1. ZnTeO4 (P2/c): perturbation theory (r²SCAN) electronic relative permittivity εel provided to AMSET 4.3